BaMg₂P₂(0001)/BaAgSb(0001) was studied in r²SCAN+rVV10 with HSE06 band edges, where its VBO (BaMg₂P₂ relative to BaAgSb) equals -1.74 eV and its CBO (BaMg₂P₂ relative to BaAgSb) equals -0.343 eV.
Within r²SCAN+rVV10 with HSE06 band edges, KInTe₂(110)/InSiTe₃(0001) is found to have a VBO (KInTe₂ relative to InSiTe₃) of 0.606 eV and a CBO (KInTe₂ relative to InSiTe₃) of 1.34 eV.
Within r²SCAN+rVV10 with HSE06 band edges, TiNb₃O₆(101̄1)/CuAlSe₂(110) is found to have a VBO (TiNb₃O₆ relative to CuAlSe₂) of -0.194 eV and a CBO (TiNb₃O₆ relative to CuAlSe₂) of -1.16 eV.
Within G0W0 with spin-orbit coupling, InPO4 (P6222) is found to have a calculated band-gap energy of 6.72 eV. Experiment gives InPO4 (orthorhombic, Cmcm) a band gap of 4.5 eV.